First-principles data

Task: estimate the r²SCANh result for ZnAlON in Pmc2$_{1}$, No. 26.
Answer: calculated E$_{g}$^dir 3.73 eV, ρ 4.64 g cm⁻³ and energy relative to competing phases -10 meV atom⁻¹

Task: estimate the HSE06 result for Ge$_{3}$Si$_{2}$O(PO$_{4}$)$_{6}$ in P-31c, No. 163.
Answer: calculated E$_{g}$^dir 6.59 eV, ρ 3.10 g cm⁻³ and energy relative to competing phases -3 meV atom⁻¹

Q: What does HSE06 give for Au3Ge2Si3P6 in I-43m?
A: The calculated E$_{g}$^dir is 0.77 eV.

Task: estimate the HSE06 result for Tl$_{2}$BaSnTe$_{4}$ in Ama2, No. 40.
Answer: calculated E$_{g}$^dir 1.28 eV and calculated E$_{g}$ (with SOC) 1.10 eV